Computed values

PET-MAD-S 1.6 (machine-learned potential) gives Al substituting for Hg in Ag2HgGeTe4 (space group I-4) (1 in 4) an energy of substitution of -0.9 eV.
r2SCAN predicts that a hafnium substitutional on molybdenum (HfMo) (site 3 of 3) in monoclinic Ta6WMo5 (space group C2/m) (on 1 of 10 sublattice sites) has an energy of substitution of 0.9 eV.
PET-OMat-S (machine-learned potential) predicts that a zinc substitutional on gallium (ZnGa) (site 4 of 8) in monoclinic Ga2AsSb (space group Cm) (on 1 of 24 sublattice sites) has an energy of substitution of 0.4 eV.
r2SCAN+rVV10 predicts that a bismuth substitutional on germanium (BiGe) in trigonal Sc3GeS2 (space group P-3m1) (on 1 of 4 sublattice sites) has an energy of substitution of 0.8 eV.
r2SCAN gives Ba substituting for La in La2Cu2O5 (space group P42/m) (1 in 8) an energy of substitution of 3.0 eV.
BEEF-vdW predicts that Mo substituting for Nb in Nb2GaC MAX phase (space group P63/mmc) (1 in 16) (remark: doubtful: it includes the strain energy of another functional's geometry) has an energy of substitution of 0.8 eV.
PBEsol predicts that an aluminum substitutional on silicon (AlSi) (site 1 of 4) in orthorhombic Ge5Si4C (space group Imm2) (on 1 of 20 sublattice sites) has an energy of substitution of -0.2 eV.
MACE-MPA-0 (machine-learned potential) predicts that Hg substituting for Al (site 3 of 3) in InGaAl3Sb5 (space group P1) (1 in 9) has an energy of substitution of 0.7 eV.
r2SCAN predicts that a gold substitutional on niobium (AuNb) in A15 triniobium germanide (space group Pm-3n) (on 1 of 24 sublattice sites) has an energy of substitution of 0.0 eV.
PET-OMAD-S (machine-learned potential) gives Pb substituting for Al in Ta2NiAl3 (space group R-3m) (1 in 12) an energy of substitution of 3.0 eV.
PET-OMat-S (machine-learned potential) predicts that Se substituting for S in CaCu2GeS4 (space group I-42m) (1 in 16) has an energy of substitution of 0.3 eV.
r2SCAN gives an iron substitutional on nickel (FeNi) in hexagonal LaIr3Ni2 (space group P6/mmm) (on 1 of 12 sublattice sites) an energy of substitution of 0.3 eV.
r2SCAN gives a cobalt substitutional on zinc (CoZn) in hexagonal Hf4ZnN3 (space group P63/mmc) (on 1 of 6 sublattice sites) an energy of substitution of 1.0 eV.
BLYP gives a germanium substitutional on bismuth (GeBi) (site 1 of 2) in tetragonal KNaMg2Bi2 (space group P4mm) (on 1 of 8 sublattice sites) (remark: doubtful: it includes the strain energy of another functional's geometry) an energy of substitution of 1.1 eV.
PBEsol gives an antimony substitutional on nickel (SbNi) in tetragonal NiCo2S4 (nickel cobalt sulphide) (space group I41/amd) (on 1 of 4 sublattice sites) an energy of substitution of 2.4 eV.
r2SCAN+D3(BJ) gives H substituting for O in Ba2ZrSnO6 (space group I4/mmm) (1 in 18) an energy of substitution of 6.0 eV.
r2SCAN gives a cadmium substitutional on zinc (CdZn) in tetragonal SrPt2ZnIn (space group I-4m2) (on 1 of 5 sublattice sites) an energy of substitution of 0.2 eV.
r2SCAN predicts that a tantalum substitutional on hafnium (TaHf) in Heusler HfCo2Al (on 1 of 8 sublattice sites) has an energy of substitution of 0.0 eV.
r2SCAN predicts that a copper substitutional on ruthenium (CuRu) in tetragonal Ru2AlSi (space group P4/mmm) (on 1 of 16 sublattice sites) (remark: doubtful) has an energy of substitution of 1.0 eV.
HSE06 predicts that Ag substituting for Au in Rh3AuZn4 (space group Pmmm) (1 in 4) has an energy of substitution of 0.4 eV.
r2SCAN+rVV10 predicts that a nickel substitutional on silver (NiAg) in rhombohedral AgInSe2 (AISe) (space group R-3m) (on 1 of 7 sublattice sites) has an energy of substitution of 0.3 eV.
r2SCAN predicts that a cadmium substitutional on aluminum (CdAl) in monoclinic Y3Zn9Al2 (space group C2/m) (on 1 of 4 sublattice sites) has an energy of substitution of 0.4 eV.
r2SCAN gives a manganese substitutional on iron (MnFe) in monoclinic SrLaFeSnO6 (space group Pc) (on 1 of 4 sublattice sites) (remark: not the ground state) an energy of substitution of -0.9 eV.
PET-OMat-S (machine-learned potential) predicts that Ga substituting for In in Mg3Pd4In2 (space group P-3m1) (1 in 8) has an energy of substitution of -0.1 eV.